HSE run on BiCuOSe (P4/nmm) finished: theoretical direct gap E_g^dir = 1.24 eV, theoretical band gap including spin-orbit coupling = 0.71 eV [measured: band gap = 0.8 eV (ZrSiCuAs type, approximate)]
r²SCAN run on Cu₂MgIn₂S₅ (Cm), neutral S vacancy (VS), S-rich limit finished: E_form = 2.11 eV
r²SCAN run on RhPt3 (I4/mmm), (213) surface finished: surface energy γ = 2.02 J/m2
r2SCAN+rVV10 run on Ba₂Hf₃S₈ (C2/m) finished: ρ_calc = 5.07 g/cm3, energy relative to competing phases = 54 meV/atom, cohesive energy E_c = 5.81 eV/atom